Computed values

We ran r2SCAN + Boltzmann transport with a constant relaxation time on beta-lithium aluminide (at the r2SCAN equilibrium geometry) (remark: this method missed its lab check on Hall coefficients for a constant mean free path; the mean Hall coefficient's sign depends on the scattering that is assumed) and found that its low-field Hall coefficient R$_0$ at T = 295 K is 34.9 ×10⁻¹⁰ m³/C.
When an O atom (bonded to C; accepting an H bond from O) of intact adsorbed CO2 on non-crystalline InGaZnO$_4$ carrying 6.9 OH per nm² of surface (areal coverage of 0.86 per square nanometer) is calculated with PBEsol ΔSCF on r2SCAN+rVV10 geometries (remark: its lab check passed, but had no case like this; one small patch, and a learned potential made the glass; the surface is metastable, as it has a lower form; at best metastable, as a reacted form is lower; a bond of the surface opens), the binding energy E$_b$ of the oxygen 1s level with respect to the vacuum level of the surface without adsorbates (calibrated to one measured line) is 536.18 eV and the E$_B$(O 1s) − E$_B$(substrate O 1s) is 1.54 eV.
We ran PBE0-D3(BJ)//ωB97X-D3(BJ) on the reactant-side complex (gas-phase oxidative addition, RhCl(CO) + HCl → RhHCl$_2$(CO)) (S = 1) (remark: not checked against measurements) and found that its H(298 K) − ΣH(free reactants, 298 K) is -44.2 kJ mol⁻¹.
We ran r2SCAN on one additional O atom incorporated in an amorphous Ta$_4$N$_5$ matrix (one cell, ground-state site, nearby Ta at 1.96, 2.12 and 2.14 Å) (remark: a most stable site has a host atom moved to another place, and a lower one may have been missed; a learned potential made the glass) and found that its lowest of the three normal-mode frequencies of oxygen in a rigid host is 382 cm^-1, its median of the three oxygen vibration frequencies in the frozen-host approximation is 477 cm^-1 and its frequency of the highest of three localized O vibrations with the host held fixed is 561 cm^-1.
We ran r2SCAN on PtPb$_2$ (I4/mcm) and found that its unit-cell parameter a is 7.011 Å and its unit-cell parameter c is 5.817 Å.
We ran PBEsol on rescaled r2SCAN geometries (VASP) on substitutional Rh solute on the Al site at a coherent (111) twin boundary in aluminum (Fm$\bar{3}$m) (remark: not checked against measurements) and found that its segregation energy at the site closest to the fault plane (negative = bound) is 0.024 eV and its segregation energy at the lowest-energy site near the fault (negative = bound) is -0.023 eV.
When a defect pair of a nitrogen vacancy and a magnesium dopant on a silicon site (V$_{\mathrm{N}}$–Mg$_{\mathrm{Si}}$) in beta-silicon nitride (charge -2, spin 1/2, on the N site with 3 Si at a mean 1.73 Å, about Cs symmetry, nucleus: N with 3 Si at 1.72 to 1.78 Å, 1.78 Å from the atom with the most spin, mean of 2 alike) is calculated with HSE06, the isotropic hyperfine parameter A$_{iso}$ of ¹⁴N is 19.0 MHz, the nitrogen-14 anisotropic hyperfine parameter (A∥ − a)/2 is 2.07 MHz, the e²Qq/h (¹⁴N) is -2.29 MHz, the EFG asymmetry parameter η is 0.07, the atomic spin population (Voronoi partitioning) is 0.044 electrons and the net s-electron spin within the atom's projector augmented-wave sphere is 0.006 electrons.
When wurtzite-structure ZnO with 25% of its cation sites occupied by Cd ((0001) film, biaxial strain ε = +1%, one quasi-random cation arrangement in a Zn$_{36}$Cd$_{12}$O$_{48}$ cell) is calculated with r2SCAN+rVV10 (remark: not checked against measurements), the clamped static relative permittivity perpendicular to the c axis is 9.82 and the static relative permittivity ε$_r$ along c at constant strain is 10.85.
We ran ωB97M-V/SMD//B3LYP-D4 on the aqueous cleavage of the Sn-O bond of Sn(OH)3-OSn(OH)2CH3 (a cluster model of a tin-oxo resist) by acid hydrolysis with H3O⁺ (3 additional explicit water molecules, 1 M etchant, hydrolysis) (remark: this method missed its lab check; the metal has fewer neighbors than in many solids, so may react far more easily than its film; the metal may hold too few waters; ωB97M-V's barriers on metals are below measured ones; forms with a further bridge, which can be much lower, were left out) and found that its ΔG‡ component at 25 °C from the electronic energy in vacuum is 19.4 kJ mol⁻¹, its continuum solvation correction ΔΔG_solv to the free-energy barrier at 25 °C is 43.1 kJ mol⁻¹, its ZPE part of the Gibbs barrier (25 °C) is -1.8 kJ mol⁻¹, its thermal enthalpy part of the Gibbs energy barrier at 25 °C is -0.8 kJ mol⁻¹ and its entropic contribution (−TΔS‡) to the Gibbs free energy of activation at 25 °C is 0.2 kJ mol⁻¹.
When the band of the antisymmetric Hf-N stretch of N bonded to two C and Hf (mixed with the rock of CH3 bonded to C; skeletal bend at N bonded to two C and Hf; one mode per cell) at the reacting site after the step Si-H* + Hf(NEtMe)4 → Si-Hf(NEtMe)3* + HNEtMe on (111) face of silicon with one hydrogen atom chemisorbed on each outermost atom (1.2 nm² surface cell) is calculated with r2SCAN+rVV10 (remark: not checked against measurements; this method's intensities are noisy on Si and Ge, and weak ones by twofold or more; the product may have lower forms), the per-cell infrared absorption intensity for light polarized normal to the surface is 0.0 km/mol.
We ran r2SCAN on HSE06 geometries on Mo on Hf's site in monoclinic HfO2 (P21/c) (charge +1, spin 1/2, about C1 symmetry, nucleus: O with 1 Mo at 2.09 Å and 3 Hf at 2.19 to 2.30 Å, 2.09 Å from the atom with the most spin) (remark: in a test radical the isotropic part was over 25% off the all-electron value) and found that its ¹⁷O isotropic hyperfine coupling constant is -3.28 MHz and its anisotropic ¹⁷O hyperfine coupling constant b (A∥ = a + 2b) is -5.71 MHz.
When the gas-phase ion-pair formation e⁻ + SnH(vinyl) → Sn(vinyl)⁺ + H⁻ + e⁻ is calculated with B2GP-PLYP-D3(BJ)//ωB97X-D3(BJ) (remark: not checked against measurements), the 0 K thermochemical threshold energy is 8.69 eV.
We ran HSE06 on substitutional F at the O site in a-InGaZnO with In:Ga:Zn = 10:1:1 (at an O site originally bonded to In at 2.08 Å, Zn at 2.09 Å, In at 2.11 Å, In at 2.52 Å, Fermi level at the conduction band minimum, against ½F2 and ½O2) (remark: a learned potential made the glass; not checked against measurements; one site in one model; may include the glass's own relaxation) and found that its formation energy at charge +1 is -1.62 eV.
We ran LAK on r2SCAN geometries on an In atom (bonded to 5 O; 3.48 Å from the defect) at an O vacancy holding one H (charge +1; as H on metal; the missing O was bonded to 4 In; nearest metals In at 2.0 Å, In at 2.3 Å, In at 2.6 Å, In at 2.6 Å and In at 3.5 Å) in non-crystalline In–Ga–Zn oxide with [In]:[Ga]:[Zn] = 4:1:1 (remark: such values missed their lab check, which had only other elements; a learned potential made the glass) and found that its ¹¹⁵In NMR quadrupolar coupling parameter C_Q is 328 MHz.
We ran r2SCAN on r2SCAN+rVV10 geometries on the reaction C=C + H2O → C(OH)-CH of one molecule with one C=C bond in amorphous hydrogenated carbon (a-C:H) containing 36 at.% hydrogen (C$_{96}$H$_{54}$ model) (at one 1.34 Å bond picked as typical, with the attacked C bonded to 1 H and 2 C, and the double bond's other C to 3 C at angles of 117° and 126° to the bond) (remark: not checked against measurements; the glass is a bond-switching model) and found that its initial-state energy (molecule next to the bond) referenced to the free gas and the bare glass is 0.49 eV.
We ran HSE06 on an O vacancy next to 2 substitutional N on 2 neighboring O sites, near the interface of amorphous HfO$_2$ on amorphous In$_3$GaZn$_2$O$_8$ (at a depth of 0.5 Å in amorphous In$_3$GaZn$_2$O$_8$ from interface 1) (remark: one site in one model; shallow levels aren't counted; the defect moves or rebonds away from this site; a nearby site is lower; a lower state of another sort isn't counted) and found that its stable charge state at the a-In$_3$GaZn$_2$O$_8$ VBM is 4 e and its charge state of lowest formation energy at the conduction band minimum of amorphous In$_3$GaZn$_2$O$_8$ is 0.00 e.
When an intermediate of the gas-phase ligand exchange TiF4 + BH3 → TiHF3 + BH2F (singlet, with both the old and the new bonds) is calculated with r2SCAN-D4//ωB97X-D3(BJ) (remark: not checked against measurements), the H(298 K) − ΣH(free reactants, 298 K) is -50.3 kJ mol⁻¹.
When the cross-layer V_S–Cl_S complex in freestanding single-layer 2H-WS$_2$ is calculated with r2SCAN+rVV10 (remark: such values missed their lab check), the (1+/0) level relative to the valence band maximum is 0.75 eV, the (1+/0) level's depth below the conduction band minimum is 1.22 eV, the vacuum-aligned ε(+1/0) is -5.20 eV, the (0/1-) level relative to the valence band maximum is 1.88 eV, the (0/1-) level's depth below the conduction band minimum is 0.09 eV and the vacuum-aligned ε(0/-1) is -4.07 eV.
When the surface reaction AlH$_2$Cl_ads → AlHCl_ads + H_ads on single-crystal Ir(111) is calculated with harmonic transition-state theory on r2SCAN+rVV10//rev-vdW-DF2 (remark: the same calculation in rev-vdW-DF2 missed its lab check on barriers), the log10 of the reactive sticking coefficient at 300 °C is 0.0.
We ran r2SCAN on an O atom (bonded to 4 In; 3.39 Å from the defect) at interstitial H (charge +1; as a hydroxyl; nearest metals Zn at 2.4 Å, In at 2.6 Å, Ga at 2.7 Å, In at 3.1 Å and In at 3.1 Å) in non-crystalline In–Ga–Zn oxide with [In]:[Ga]:[Zn] = 3:1:1 (remark: not checked against measurements; a learned potential made the glass; without the cell's charged background, about 0.2 eV higher per unit of positive charge; with the core hole its sign may differ) and found that its initial-state ΔBE(O 1s) vs. the O mean in the defect-free film is 0.10 eV and its O 1s binding energy shift in the initial-state approximation, relative to the same atom without the defect is 0.02 eV.
We ran r2SCAN+rVV10//rev-vdW-DF2 on N(CH$_3$)$_3$_ads on rhodium (111) (remark: the same calculation in rev-vdW-DF2 missed its lab check on binding energies; the slab's lower magnetic state isn't used) and found that its harmonic-oscillator adsorption free energy at 10 Pa, 200 °C is -0.31 eV, its harmonic-oscillator adsorption free energy at 10 Pa, 300 °C is -0.05 eV and its harmonic-oscillator adsorption free energy at 10 Pa, 400 °C is 0.20 eV.
We ran optB88-vdW//rev-vdW-DF2 on SiF$_4$ adsorbed on the Si-terminated (112) surface of tetragonal MoSi$_2$ (remark: the same calculation in rev-vdW-DF2 missed its lab check on binding energies) and found that its harmonic-oscillator adsorption free energy at 10 Pa, 200 °C is 0.78 eV, its harmonic-oscillator adsorption free energy at 10 Pa, 300 °C is 0.99 eV and its harmonic-oscillator adsorption free energy at 10 Pa, 400 °C is 1.20 eV.
We ran r2SCAN+rVV10 on a polar Pca2_1 Hf$_{0.5}$Zr$_{0.5}$O$_2$(001) slab between the Ti faces of two TiN(111) electrodes shorted together (8 cation planes thick, ordered alloy, rock-salt TiN strained to fit the film, abrupt single-domain model, polarization counted from cubic fluorite, polarized from bottom to top, with one O vacancy between cation planes 7 and 8 from the bottom, on a site that is fourfold in the bulk, one per 79 Å², neutral cell) (remark: not checked against measurements; the film became distorted at an interface) and found that its uncorrected vacancy formation energy referenced to O$_2$ at 0 K is 5.91 eV, its defect-to-bottom-electrode electron transfer (Bader, electrode atoms only) is -0.03 and its defect-induced Bader electron gain of the top electrode's own atoms is -0.05.
When the reaction O-H* + Si2Cl6 → O-SiCl3* + SiHCl3 (first ligand exchange; SiCl3 = trichlorosilyl) on (101) face of α-cristobalite (SiO$_2$) bearing 4.9 single silanols (≡Si–OH) per square nanometre (cell area 1.63 nm²) is calculated with transition-state theory on HSE06-D3(BJ)//r2SCAN+rVV10 (remark: r2SCAN+rVV10 missed its lab check on barriers; a higher saddle may lie on the way), the log10 of the rate constant (s⁻¹) for reaction from the adsorbed state at 300 °C is -0.6 and the log10 of the rate constant (s⁻¹) for reaction from the adsorbed state at 400 °C is 1.2.
When substitutional Cl at the Si site 4.4 Å below the Co/Si-terminated CoSi(100) surface is calculated with r2SCAN+rVV10 on rescaled rev-vdW-DF2 geometries (remark: the same calculation in rev-vdW-DF2 missed its lab check on pure metals; the slab may have a lower magnetic state; the clean slab may be magnetic; run without spin, though it may be magnetic), the energy to replace one silicon atom with chlorine, referred to gaseous HCl less half a molecule of H$_2$ and to solid silicon is 5.48 eV.
We ran r2SCAN with HSE06 band edges on the silicon interstitial (Si$_{\mathrm{i}}$) in A-type lanthana (remark: a lower state may be missing; such peaks were too low in GaN) and found that its luminescence band maximum for radiative capture of a hole by the defect with charge 0 is 2.97 eV.
When the Ta_Cu + B_i defect complex in copper (Fm$\bar{3}$m) (108-site cell, d$_{pair}$ = 2.16 Å, 4 host neighbors in common, CN(B–Cu) = 5) is calculated with r2SCAN (remark: not checked against measurements; the lone B has another site of nearly the same energy), the pair binding energy (positive when binding is favorable) is 0.219 eV.
We ran PBEsol ΔSCF on HSE06 geometries on an O atom (bonded to 1 H at 0.97 Å, 1 Al at 1.96 Å and 2 In at 2.19 to 2.46 Å; bonded to the added H; 0.5 Å into the amorphous Al2O3 from the interface) at interstitial H (charge +1; 1.2 Å into the amorphous Al2O3 from the interface) in a stack of all-amorphous Al$_2$O$_3$-on-In$_3$GaZn$_2$O$_8$ stack (remark: atoms' shifts narrowly missed their lab check; one small model of the interface; includes a wider rearrangement of the stack; includes this model's interface dipole) and found that its oxygen 1s binding energy minus its average over the interior of the amorphous In$_3$GaZn$_2$O$_8$ lacking the defect is 1.90 eV, its initial-state O 1s CLS vs. the mean line of the defect-free a-In$_3$GaZn$_2$O$_8$ interior is 0.83 eV and its total minus initial-state O 1s BE shift, both measured from the mean line inside the amorphous In$_3$GaZn$_2$O$_8$ with the defect absent is 1.07 eV.
We ran ωB97M-V//ωB97X-D3(BJ) on gaseous Zn(CH2Ph)Cl (name: (benzyl)chlorozinc) and found that its Zn 4s component of the MO hosting the attached electron after geometry relaxation of the anion is 47 %, its C 2p component of the MO hosting the attached electron after geometry relaxation of the anion is 19 %, its Cl 3p component of the MO hosting the attached electron after geometry relaxation of the anion is 7 %, its residual weight of the relaxed anion's extra-electron orbital after projecting out the occupied free-atom shells is 22 % and its rms radius of the added electron's orbital at the anion equilibrium geometry is 2.4 Å.
We ran PBE0-D3(BJ)//ωB97X-D3(BJ) on the gas-phase ion-pair formation e⁻ + Ta(NMe2)5 → Ta(NMe2)4⁺ + NMe2⁻ + e⁻ (remark: not checked against measurements) and found that its 0 K thermochemical threshold energy is 6.62 eV.
When I on Se's site in 2H-WSe2 (P63/mmc) is calculated with r2SCAN+rVV10, the iodine Bader net charge at a total defect charge of +1 is -0.18 e and the iodine Bader net charge at a total defect charge of 0 is -0.24 e.
We ran PW6B95-D3(BJ)//ωB97X-D3(BJ) on the gas-phase reaction Ru(tmm)(CO)2 + SiH3NHSiH3 → RuH(N(SiH3)2)(tmm)(CO)2 (second reactant: a molecular model of an imide bridge; surface modeled: silicon nitride; tmm: trimethylenemethane) (remark: not checked against measurements; the saddle lies below the product) and found that its singlet TS enthalpy relative to isolated reactants (T = 298 K) is 73.0 kJ mol⁻¹.